Relaxed structures from a DFT study of interstitial O near the interface of SiO2 on the polar faces of 4H-SiC

They can include metastable forms and reference structures, such as a clean host or a free molecule. Learned potentials proposed many of the starting structures, and made any amorphous part.

A periodic cell (C91H8O64Si120), relaxed in r2SCAN:
283
Lattice="11.0972 0 0 -0.4268 11.089 0 -0.8096 0.6209 25.9901" pbc="T T T"
C 4.056 4.632 0.505
C 4.924 1.634 0.639
C 3.17 7.624 0.629
C 7.958 1.036 0.726
C 0.966 5.3 0.722
C 6.154 6.858 0.694
C 8.27 9.021 0.693
C 10.846 0.105 0.76
C 1.881 2.378 0.753
C 10.008 3.05 0.781
C 7.029 3.885 0.769
C 9.174 6.061 0.823
C 0.178 8.284 0.798
C 5.3 9.812 0.779
C 2.313 10.555 0.752
Si 3.62 2.895 1.231
Si 2.75 5.851 1.166
Si 6.592 2.17 1.336
Si 5.735 5.125 1.288
Si 4.876 8.082 1.33
Si 1.892 8.814 1.339
Si 7.03 10.316 1.264
Si 1.455 0.656 1.373
Si 0.602 3.576 1.376
Si 8.732 4.311 1.391
Si -0.23 6.581 1.433
Si 7.848 7.317 1.35
Si 9.978 9.493 1.37
Si 4.029 11.039 1.354
Si 9.629 1.36 1.487
C 2.75 5.838 3.12
C 6.594 2.144 3.225
C 3.619 2.892 3.157
C 5.729 5.105 3.188
C 7.874 7.314 3.231
C 4.879 8.066 3.213
C 1.905 8.799 3.226
C 7.035 10.305 3.185
C 4.034 11.03 3.233
C 1.468 0.662 3.253
C 9.602 1.382 3.322
C 0.619 3.603 3.255
C 8.735 4.348 3.26
C -0.221 6.566 3.284
C 9.999 9.514 3.252
Si 3.185 1.172 3.85
Si 5.311 3.38 3.834
Si 2.341 4.12 3.815
Si 7.438 5.588 3.849
Si 4.449 6.334 3.817
Si 1.498 7.066 3.846
Si 6.592 8.565 3.832
Si 6.171 0.422 3.852
Si 0.211 1.889 3.913
Si 8.298 2.624 3.883
Si 10.446 4.837 3.886
Si 9.582 7.798 3.883
Si 3.607 9.301 3.858
Si 0.619 10.02 3.873
Si 8.727 10.744 3.891
C 6.174 0.409 5.746
C 5.317 3.373 5.736
C 2.348 4.118 5.727
C 7.446 5.587 5.74
C 4.458 6.335 5.722
C 1.498 7.066 5.742
C 6.595 8.558 5.731
C 3.189 1.165 5.753
C 0.206 1.889 5.787
C 8.301 2.623 5.763
C 10.448 4.841 5.764
C 9.589 7.799 5.765
C 3.612 9.296 5.753
C 0.627 10.022 5.767
C 8.729 10.747 5.772
Si 1.487 0.661 6.397
Si 9.584 1.387 6.38
Si 6.59 2.13 6.372
Si 3.618 2.885 6.38
Si 0.645 3.621 6.376
Si 8.733 4.352 6.367
Si 5.734 5.103 6.355
Si 2.768 5.836 6.377
Si -0.211 6.571 6.367
Si 7.87 7.319 6.357
Si 4.889 8.059 6.365
Si 1.913 8.791 6.384
Si 10.017 9.524 6.392
Si 7.02 10.27 6.389
Si 4.042 11.018 6.384
C 8.74 4.349 8.243
C 5.735 5.104 8.238
C -0.202 6.574 8.242
C 7.871 7.323 8.232
C 1.489 0.662 8.287
C 9.587 1.383 8.252
C 6.59 2.12 8.254
C 3.622 2.879 8.28
C 0.653 3.62 8.254
C 2.769 5.834 8.275
C 4.895 8.056 8.26
C 1.917 8.79 8.275
C 10.022 9.527 8.275
C 7.024 10.271 8.28
C 4.044 11.013 8.281
Si 10.049 3.098 8.848
Si 7.002 3.852 8.833
Si 9.173 6.105 8.823
Si 7.884 0.91 8.909
Si 4.891 1.645 8.934
Si 1.919 2.393 8.921
Si 4.043 4.601 8.915
Si 1.063 5.338 8.908
Si 6.173 6.823 8.885
Si 3.198 7.558 8.914
Si 0.209 8.293 8.899
Si 8.309 9.036 8.895
Si 5.318 9.775 8.917
Si 2.342 10.515 8.913
Si -0.654 11.258 8.904
C 10.063 3.085 10.709
C 6.998 3.843 10.684
C 9.178 6.108 10.671
C 7.89 0.913 10.817
C 1.92 2.401 10.827
C 4.051 4.602 10.823
C 1.066 5.333 10.817
C 6.179 6.821 10.782
C 3.206 7.559 10.822
C 0.209 8.286 10.79
C 8.315 9.031 10.786
C 5.322 9.773 10.821
C 2.341 10.516 10.803
C -0.655 11.265 10.796
C 4.891 1.643 10.863
Si 8.745 4.345 11.104
Si 1.484 0.666 11.41
Si 6.619 2.159 11.441
Si 5.784 5.085 11.393
Si -0.242 6.551 11.397
Si 7.898 7.287 11.383
Si 1.912 8.791 11.424
Si 10.029 9.533 11.396
Si 7.041 10.263 11.424
Si 9.598 1.414 11.451
Si 3.612 2.894 11.5
Si 0.616 3.612 11.455
Si 2.777 5.835 11.458
Si 4.915 8.049 11.466
Si 4.037 10.99 11.478
C 8.754 4.328 12.829
C 1.491 0.668 13.266
C 5.829 5.072 13.275
C -0.265 6.521 13.299
C 7.921 7.255 13.276
C 1.898 8.79 13.301
C 10.036 9.546 13.266
C 7.05 10.254 13.301
C 9.596 1.437 13.432
C 6.634 2.171 13.367
C 0.576 3.615 13.408
C 2.797 5.85 13.365
C 4.936 8.04 13.412
C 4.044 10.974 13.407
C 3.594 2.915 13.465
Si 7.65 5.427 13.803
Si 9.615 7.801 13.844
Si 6.215 0.411 13.917
Si 8.369 2.866 13.88
Si 10.21 4.782 13.856
Si 4.567 6.284 13.939
Si 1.437 7.065 13.904
Si 0.635 10.037 13.893
Si 8.747 10.757 13.932
Si 3.178 1.14 13.962
Si 0.237 1.864 13.994
Si 5.361 3.402 13.964
Si 2.253 4.19 14.048
Si 6.685 8.507 13.955
Si 3.579 9.208 14.04
C 8.732 4.393 15.155
H 1.276 7.145 15.351
O 6.262 0.397 15.526
O 9.565 7.924 15.474
O 0.682 10.212 15.539
O 2.963 1.024 15.589
O 5.524 3.613 15.595
O 4.786 6.133 15.574
O 7.019 8.521 15.585
O 8.746 10.492 15.567
O 0.431 1.659 15.657
O 1.972 4.495 15.662
O 3.362 8.94 15.662
Si 8.509 8.976 16.137
Si 1.539 0.55 16.224
H 8.714 4.436 16.243
Si 5.16 4.872 16.543
Si 6.369 0.525 17.103
H 10.308 1.792 17.073
Si 2.373 5.143 17.102
O 2.472 6.757 17.11
Si 3.098 8.26 17.127
O 3.837 4.541 17.421
O 7.293 1.791 17.452
O 4.843 0.613 17.735
O 4.513 2.039 17.727
O 6.216 5.239 17.708
O 8.823 8.896 17.697
O 6.403 10.2 17.732
O 1.647 0.434 17.826
O 4.554 8.216 17.826
O 9.906 1.55 17.918
O 2.074 9.106 18.052
O 1.448 4.617 18.324
Si 8.526 2.168 18.442
O 8.638 3.781 18.627
Si 5.688 9.035 18.616
O 8.98 6.455 18.748
Si 1.512 10.347 18.931
Si 8.446 7.97 18.957
O 6.828 7.989 19.07
Si 4.357 2.455 19.331
Si 5.77 5.217 19.308
O 2.777 2.622 19.553
Si 8.608 5.103 19.567
Si 1.717 3.808 19.714
O 5.177 3.768 19.697
H 4.799 6.247 19.656
O 0.116 10.064 19.693
O 8.142 1.44 19.829
O 5.042 9.724 19.908
O 2.589 10.674 20.113
O 0.33 3.152 20.211
O 7.13 5.334 20.174
O 4.965 1.297 20.259
O 9.089 8.626 20.273
Si 4.133 10.857 20.59
O 9.619 4.94 20.809
Si -0.983 9.742 20.833
O 2.307 4.772 20.897
Si 8.657 1.181 21.328
O 9.271 11.029 21.331
Si -0.642 3.688 21.395
O 9.452 2.509 21.81
O 0.99 6.772 21.801
O -0.251 9.098 22.125
Si 1.574 5.323 22.23
O 4.526 10.725 22.16
O 7.346 0.934 22.255
O 0.336 4.288 22.565
Si 0.145 7.707 22.809
Si 5.603 11.529 23.076
O 9.917 6.86 23.239
O 2.494 5.557 23.539
O 5.202 1.572 23.846
O 8.829 4.464 24.094
O 1.104 7.958 24.095
O 4.057 3.704 24.204
O 9.787 2.041 24.334
O 5.066 5.983 24.309
O 3.925 8.175 24.265
O 6.67 8.239 24.271
O 2.403 10.126 24.335
O 8.681 10.393 24.326
O 6.12 10.629 24.303
O -0.01 11.214 24.336
O 2.596 1.587 24.364
Si 9.569 5.889 24.477
Si 3.657 5.183 24.61
Si 4.048 2.212 24.747
Si 5.313 7.507 24.815
Si 2.438 8.57 24.775
Si 7.298 9.669 24.829
Si 1.491 11.314 24.901
Si 9.627 11.624 24.888
Si 8.8 3.125 25.043
O 7.452 2.132 25.316
O -0.109 5.673 25.282
O 8.516 6.751 25.366
H 0.991 3.01 25.648
H 6.256 4.498 25.665
H -0.649 8.857 25.693
H 4.458 10.443 25.677

A periodic cell (C91H8O64Si120), relaxed in r2SCAN:
283
Lattice="11.0972 0 0 -0.4268 11.089 0 -0.8096 0.6209 25.9901" pbc="T T T"
C 4.057 4.627 0.495
C 4.93 1.625 0.641
C 3.168 7.616 0.628
C 7.956 1.028 0.738
C 0.967 5.289 0.726
C 6.155 6.854 0.695
C 8.273 9.018 0.697
C 10.848 0.103 0.759
C 1.883 2.373 0.753
C 10.009 3.04 0.782
C 7.031 3.88 0.772
C 9.179 6.056 0.815
C 0.18 8.28 0.797
C 5.301 9.807 0.778
C 2.316 10.551 0.751
Si 3.623 2.891 1.226
Si 2.751 5.844 1.165
Si 6.593 2.166 1.345
Si 5.735 5.121 1.286
Si 7.851 7.313 1.348
Si 4.876 8.077 1.329
Si 1.893 8.81 1.339
Si 7.03 10.311 1.269
Si 1.457 0.653 1.372
Si 0.602 3.568 1.381
Si 8.734 4.307 1.389
Si -0.228 6.577 1.43
Si 9.98 9.491 1.372
Si 4.031 11.035 1.356
Si 9.63 1.354 1.494
C 2.75 5.838 3.121
C 6.595 2.147 3.232
C 3.62 2.894 3.156
C 5.729 5.107 3.188
C 7.876 7.315 3.23
C 4.879 8.068 3.212
C 1.905 8.801 3.227
C 7.034 10.306 3.189
C 4.035 11.032 3.236
C 1.469 0.664 3.254
C 9.602 1.382 3.328
C 0.619 3.603 3.259
C 8.736 4.35 3.26
C -0.221 6.567 3.284
C 10 9.516 3.254
Si 5.31 3.383 3.837
Si 2.341 4.122 3.816
Si 7.439 5.59 3.85
Si 4.449 6.337 3.818
Si 1.497 7.069 3.846
Si 6.592 8.567 3.834
Si 6.171 0.425 3.857
Si 3.185 1.175 3.851
Si 0.211 1.891 3.918
Si 8.3 2.628 3.888
Si 10.446 4.84 3.888
Si 9.583 7.801 3.885
Si 3.607 9.303 3.86
Si 0.619 10.023 3.876
Si 8.727 10.746 3.896
C 5.317 3.381 5.739
C 2.346 4.126 5.729
C 7.447 5.596 5.741
C 4.457 6.344 5.723
C 1.496 7.075 5.742
C 6.594 8.566 5.734
C 6.173 0.418 5.75
C 3.187 1.174 5.755
C 0.205 1.897 5.792
C 8.302 2.631 5.769
C 10.447 4.85 5.767
C 9.589 7.809 5.768
C 3.61 9.305 5.755
C 0.625 10.031 5.771
C 8.728 10.755 5.778
Si 1.486 0.67 6.401
Si 9.584 1.396 6.388
Si 6.591 2.139 6.375
Si 3.616 2.895 6.382
Si 0.644 3.63 6.38
Si 8.733 4.362 6.372
Si 5.736 5.113 6.355
Si 2.765 5.847 6.376
Si -0.212 6.58 6.371
Si 7.869 7.329 6.361
Si 4.888 8.068 6.367
Si 1.911 8.8 6.387
Si 10.015 9.534 6.4
Si 7.019 10.28 6.394
Si 4.04 11.027 6.386
C 5.737 5.121 8.236
C -0.206 6.588 8.248
C 7.87 7.34 8.237
C 1.486 0.676 8.292
C 9.586 1.397 8.263
C 6.592 2.134 8.258
C 3.62 2.895 8.282
C 0.65 3.634 8.259
C 8.739 4.364 8.25
C 2.763 5.853 8.273
C 4.892 8.072 8.263
C 1.912 8.806 8.279
C 10.019 9.544 8.286
C 7.022 10.288 8.286
C 4.041 11.028 8.284
Si 7.001 3.867 8.839
Si 9.169 6.122 8.832
Si 7.884 0.926 8.921
Si 4.893 1.66 8.933
Si 1.915 2.407 8.924
Si 10.047 3.113 8.857
Si 4.043 4.626 8.903
Si 1.059 5.353 8.913
Si 6.172 6.841 8.887
Si 3.194 7.577 8.916
Si 0.204 8.308 8.906
Si 8.303 9.054 8.905
Si 5.316 9.793 8.921
Si 2.338 10.532 8.918
Si -0.653 11.275 8.918
C 10.061 3.104 10.721
C 6.995 3.862 10.692
C 9.17 6.13 10.682
C 7.893 0.934 10.835
C 1.917 2.417 10.832
C 4.052 4.642 10.798
C 1.059 5.351 10.826
C 6.175 6.847 10.784
C 3.198 7.587 10.822
C 0.2 8.305 10.797
C 8.303 9.057 10.799
C 5.32 9.797 10.825
C 2.337 10.536 10.809
C -0.651 11.285 10.819
C 4.893 1.665 10.857
Si 8.742 4.365 11.115
Si 1.491 0.683 11.435
Si 5.782 5.113 11.388
Si -0.25 6.571 11.408
Si 7.889 7.313 11.396
Si 1.901 8.814 11.429
Si 10.018 9.551 11.406
Si 7.03 10.291 11.45
Si 9.602 1.436 11.474
Si 6.617 2.176 11.455
Si 3.62 2.94 11.456
Si 0.614 3.627 11.467
Si 2.774 5.862 11.452
Si 4.909 8.075 11.468
Si 4.035 11.012 11.476
C 8.752 4.348 12.84
C 1.514 0.68 13.323
C 5.83 5.109 13.27
C -0.278 6.545 13.312
C 7.906 7.286 13.293
C 1.877 8.813 13.306
C 10.014 9.567 13.27
C 7.027 10.293 13.339
C 6.632 2.191 13.391
C 3.612 2.998 13.361
C 0.578 3.626 13.43
C 2.792 5.885 13.356
C 4.923 8.075 13.41
C 4.032 11.001 13.4
C 9.609 1.46 13.469
Si 7.647 5.455 13.809
Si 3.227 1.242 13.875
Si 8.368 2.891 13.904
Si 5.361 3.441 13.946
Si 10.207 4.803 13.87
Si 4.56 6.319 13.932
Si 1.429 7.086 13.908
Si 9.598 7.824 13.866
Si 0.605 10.036 13.913
Si 6.178 0.443 13.977
Si 0.263 1.872 14.039
Si 2.264 4.218 14.025
Si 6.664 8.54 13.976
Si 3.554 9.232 14.044
Si 8.732 10.783 13.954
C 8.726 4.424 15.166
H 1.268 7.149 15.354
O 3.304 1.673 15.482
O 9.521 7.944 15.499
O 6.062 0.423 15.593
O 5.511 3.644 15.581
O 2.002 4.501 15.641
O 4.781 6.171 15.565
O 6.978 8.567 15.613
O 3.316 8.871 15.641
O 0.473 10.095 15.57
O 8.719 10.519 15.587
O 0.512 1.614 15.702
O 2.546 11.454 16.046
Si 8.474 9.007 16.16
H 8.703 4.47 16.252
Si 0.91 11.44 16.378
Si 5.172 4.913 16.526
Si 2.385 5.121 17.095
O 2.416 6.737 17.129
Si 3.063 8.227 17.117
Si 6.202 0.747 17.155
H 10.425 1.925 17.16
O 7.421 1.793 17.319
O 3.865 4.558 17.412
O 6.252 5.267 17.671
O 8.736 8.955 17.734
O 4.881 1.46 17.775
O 4.522 8.169 17.79
O 9.983 1.58 17.944
O 6.062 10.405 17.877
O 0.888 11.383 17.984
O 2.083 9.117 18.057
O 1.467 4.555 18.303
Si 8.565 2.171 18.392
O 8.672 3.789 18.538
Si 5.545 9.068 18.64
O 8.92 6.485 18.724
Si 8.346 7.985 18.968
O 6.735 8.057 19.046
Si 1.4 10.226 19.023
Si 4.518 2.212 19.163
O 2.945 2.579 19.261
Si 5.841 5.04 19.266
O 5.437 3.488 19.453
Si 8.659 5.085 19.511
Si 1.844 3.691 19.636
H 4.79 5.944 19.72
O 8.137 1.437 19.772
O 0.049 9.773 19.757
O 4.804 9.556 19.976
O 0.485 2.998 20.184
O 7.182 5.241 20.157
O 2.446 10.633 20.213
O 4.897 1.159 20.322
O 8.937 8.561 20.347
O 9.759 4.867 20.666
Si 4.009 10.751 20.69
O 2.4 4.65 20.852
Si 10.02 9.621 20.896
Si 8.649 1.153 21.274
Si -0.546 3.598 21.297
O 9.244 10.979 21.307
O 9.497 2.464 21.729
O 1.033 6.703 21.761
O 7.33 0.908 22.201
Si 1.634 5.243 22.162
O -0.336 8.999 22.191
O 4.497 10.645 22.234
O 0.396 4.21 22.489
Si 0.169 7.604 22.796
Si 5.606 11.504 23.065
O 9.952 6.736 23.206
O 2.531 5.496 23.488
O 5.216 1.56 23.828
O 8.806 4.437 24.102
O 1.134 7.877 24.074
O 4.104 3.69 24.22
O 9.759 2.022 24.315
O 5.076 5.98 24.305
O 3.929 8.17 24.269
O 6.675 8.235 24.276
O 2.367 10.094 24.324
O 8.7 10.37 24.33
O 6.15 10.639 24.305
O -0.006 11.232 24.33
O 2.621 1.567 24.361
Si 9.573 5.842 24.483
Si 3.673 5.168 24.596
Si 4.072 2.195 24.747
Si 5.317 7.503 24.817
Si 2.434 8.543 24.771
Si 7.31 9.662 24.834
Si 1.494 11.306 24.899
Si 9.627 11.617 24.885
Si 8.787 3.103 25.049
O 7.439 2.122 25.329
O -0.105 5.636 25.29
O 8.54 6.747 25.356
H 0.99 3.007 25.648
H 6.255 4.489 25.668
H -0.649 8.856 25.692
H 4.461 10.439 25.675

A periodic cell (C91H8O64Si120, charge +1, net moment 1 μB), relaxed in r2SCAN:
283
Lattice="11.0972 0 0 -0.4268 11.089 0 -0.8096 0.6209 25.9901" pbc="T T T"
C 4.054 4.632 0.502
C 4.922 1.635 0.637
C 3.171 7.625 0.625
C 7.958 1.038 0.718
C 1.879 2.38 0.75
C 0.962 5.298 0.712
C 6.154 6.859 0.69
C 8.27 9.022 0.689
C 2.312 10.557 0.749
C 10.846 0.106 0.757
C 10.007 3.049 0.777
C 7.027 3.885 0.765
C 9.176 6.059 0.813
C 0.179 8.285 0.794
C 5.299 9.814 0.775
Si 3.618 2.898 1.227
Si 2.75 5.856 1.161
Si 6.587 2.171 1.331
Si 5.732 5.127 1.283
Si 7.845 7.323 1.346
Si 4.875 8.084 1.325
Si 1.893 8.818 1.334
Si 7.028 10.319 1.258
Si 4.027 11.041 1.349
Si 1.454 0.658 1.369
Si 0.597 3.575 1.373
Si 8.729 4.31 1.386
Si -0.231 6.588 1.431
Si 9.976 9.496 1.367
Si 9.628 1.361 1.484
C 2.749 5.838 3.117
C 6.595 2.143 3.221
C 3.619 2.893 3.155
C 5.728 5.105 3.185
C 7.876 7.313 3.227
C 4.879 8.066 3.209
C 1.905 8.8 3.223
C 10 9.514 3.249
C 7.035 10.306 3.18
C 4.034 11.03 3.231
C 1.468 0.663 3.25
C 9.602 1.382 3.32
C 0.618 3.604 3.252
C 8.734 4.349 3.256
C -0.221 6.566 3.281
Si 3.184 1.173 3.848
Si 5.309 3.381 3.832
Si 2.34 4.121 3.813
Si 7.436 5.588 3.847
Si 4.448 6.336 3.815
Si 1.498 7.069 3.845
Si 6.59 8.567 3.829
Si 6.17 0.423 3.85
Si 0.21 1.89 3.911
Si 8.297 2.625 3.881
Si 10.444 4.838 3.883
Si 9.581 7.801 3.882
Si 3.607 9.303 3.856
Si 0.619 10.022 3.871
Si 8.726 10.746 3.889
C 6.175 0.408 5.744
C 5.318 3.372 5.733
C 2.348 4.117 5.726
C 7.446 5.587 5.737
C 4.458 6.335 5.719
C 1.499 7.066 5.739
C 6.595 8.557 5.727
C 3.189 1.164 5.751
C 0.206 1.889 5.786
C 8.301 2.622 5.761
C 10.448 4.841 5.762
C 9.59 7.799 5.763
C 3.613 9.296 5.751
C 0.628 10.022 5.766
C 8.73 10.746 5.77
Si 1.488 0.66 6.397
Si 9.586 1.387 6.38
Si 6.591 2.128 6.371
Si 3.619 2.883 6.38
Si 0.646 3.62 6.376
Si 8.734 4.351 6.365
Si 5.735 5.101 6.354
Si 2.769 5.835 6.377
Si -0.209 6.569 6.366
Si 7.871 7.317 6.357
Si 4.891 8.057 6.365
Si 1.915 8.79 6.384
Si 10.019 9.523 6.392
Si 7.022 10.269 6.389
Si 4.043 11.017 6.384
C 8.74 4.349 8.242
C 5.735 5.104 8.237
C -0.202 6.574 8.241
C 7.872 7.323 8.23
C 1.489 0.662 8.286
C 9.586 1.383 8.252
C 6.589 2.119 8.253
C 3.622 2.878 8.279
C 0.653 3.62 8.254
C 2.769 5.834 8.274
C 4.895 8.056 8.259
C 1.918 8.79 8.274
C 10.023 9.527 8.274
C 7.024 10.271 8.279
C 4.044 11.013 8.28
Si 7.003 3.85 8.834
Si 9.175 6.104 8.824
Si 7.885 0.908 8.912
Si 4.892 1.643 8.937
Si 1.921 2.392 8.924
Si 10.05 3.097 8.85
Si 4.044 4.599 8.917
Si 1.065 5.337 8.911
Si 6.175 6.822 8.887
Si 3.2 7.557 8.917
Si 0.211 8.292 8.901
Si 8.31 9.035 8.897
Si 5.319 9.774 8.919
Si 2.344 10.514 8.915
Si -0.652 11.257 8.907
C 10.064 3.083 10.712
C 6.997 3.843 10.683
C 9.178 6.108 10.671
C 7.89 0.912 10.817
C 1.92 2.401 10.827
C 4.051 4.602 10.823
C 1.066 5.333 10.818
C 6.179 6.821 10.781
C 3.206 7.559 10.822
C 0.21 8.286 10.79
C 8.315 9.031 10.785
C 5.323 9.773 10.821
C 2.341 10.515 10.803
C -0.655 11.265 10.796
C 4.891 1.643 10.863
Si 8.741 4.349 11.107
Si 1.483 0.668 11.414
Si 6.617 2.16 11.446
Si 5.782 5.087 11.397
Si -0.243 6.552 11.403
Si 7.896 7.289 11.388
Si 1.911 8.792 11.429
Si 10.027 9.534 11.401
Si 7.039 10.264 11.429
Si 9.596 1.415 11.459
Si 3.611 2.896 11.507
Si 0.615 3.614 11.463
Si 2.776 5.837 11.464
Si 4.914 8.05 11.472
Si 4.036 10.991 11.484
C 8.758 4.324 12.83
C 1.493 0.667 13.266
C 5.832 5.07 13.275
C -0.264 6.52 13.301
C 7.923 7.252 13.277
C 1.899 8.789 13.303
C 10.038 9.544 13.267
C 7.051 10.252 13.302
C 9.598 1.435 13.433
C 6.635 2.17 13.368
C 0.578 3.614 13.409
C 2.799 5.849 13.367
C 4.938 8.039 13.413
C 4.045 10.973 13.408
C 3.596 2.914 13.466
Si 7.651 5.426 13.809
Si 6.215 0.41 13.925
Si 8.369 2.866 13.887
Si 10.211 4.782 13.863
Si 4.568 6.284 13.946
Si 1.438 7.066 13.911
Si 9.616 7.801 13.851
Si 0.635 10.038 13.899
Si 8.747 10.756 13.939
Si 3.179 1.14 13.968
Si 0.238 1.863 14
Si 5.362 3.402 13.971
Si 6.686 8.507 13.961
Si 3.579 9.207 14.048
Si 2.253 4.191 14.057
C 8.731 4.394 15.158
H 1.275 7.145 15.357
O 6.264 0.394 15.529
O 9.565 7.925 15.477
O 0.682 10.214 15.541
O 2.963 1.023 15.59
O 5.529 3.615 15.597
O 4.791 6.131 15.575
O 7.021 8.519 15.586
O 8.746 10.491 15.569
O 0.433 1.66 15.658
O 1.967 4.497 15.664
O 3.361 8.936 15.663
Si 8.51 8.976 16.146
Si 1.539 0.551 16.232
H 8.71 4.437 16.245
Si 5.161 4.871 16.551
Si 6.369 0.522 17.11
H 10.311 1.799 17.082
Si 2.371 5.142 17.109
O 2.471 6.756 17.107
Si 3.098 8.258 17.134
O 7.294 1.79 17.45
O 3.835 4.538 17.418
O 4.841 0.61 17.733
O 4.514 2.038 17.726
O 6.217 5.241 17.711
O 8.825 8.898 17.703
O 6.403 10.196 17.732
O 1.647 0.436 17.83
O 4.556 8.212 17.825
O 9.905 1.546 17.922
O 2.073 9.108 18.053
O 1.447 4.613 18.328
Si 8.525 2.169 18.443
O 8.639 3.782 18.621
Si 5.688 9.031 18.619
O 8.982 6.455 18.745
Si 1.51 10.346 18.935
Si 8.447 7.969 18.963
O 6.829 7.987 19.071
Si 4.36 2.452 19.332
Si 5.773 5.216 19.315
O 2.78 2.62 19.555
Si 8.611 5.103 19.564
Si 1.718 3.802 19.718
O 5.181 3.765 19.696
H 4.801 6.245 19.662
O 0.112 10.064 19.692
O 8.137 1.445 19.831
O 5.039 9.72 19.909
O 2.586 10.673 20.117
O 0.333 3.144 20.216
O 7.135 5.333 20.176
O 4.968 1.293 20.258
O 9.088 8.624 20.279
Si 4.132 10.855 20.59
O 9.625 4.939 20.804
Si -0.986 9.745 20.832
O 2.306 4.769 20.899
Si 8.655 1.184 21.328
O 9.268 11.031 21.332
Si -0.642 3.687 21.394
O 9.449 2.512 21.814
O 0.992 6.776 21.8
O -0.25 9.106 22.127
Si 1.57 5.324 22.227
O 4.524 10.723 22.161
O 7.347 0.935 22.26
O 0.331 4.293 22.569
Si 0.146 7.713 22.802
Si 5.602 11.526 23.071
O 9.916 6.865 23.234
O 2.489 5.557 23.541
O 5.203 1.566 23.853
O 8.823 4.468 24.095
O 1.101 7.961 24.095
O 4.063 3.705 24.204
O 9.787 2.042 24.334
O 5.067 5.982 24.308
O 3.927 8.177 24.263
O 6.677 8.233 24.272
O 2.408 10.129 24.334
O 8.683 10.391 24.324
O 6.118 10.625 24.302
O -0.01 11.213 24.334
O 2.592 1.593 24.364
Si 9.569 5.891 24.464
Si 3.657 5.184 24.601
Si 4.047 2.212 24.741
Si 5.314 7.507 24.807
Si 2.438 8.572 24.765
Si 7.298 9.668 24.821
Si 1.492 11.316 24.893
Si 9.627 11.623 24.88
Si 8.798 3.125 25.036
O 7.45 2.131 25.314
O -0.113 5.681 25.282
O 8.525 6.756 25.367
H 0.989 3.012 25.644
H 6.253 4.497 25.66
H -0.647 8.857 25.689
H 4.458 10.444 25.673
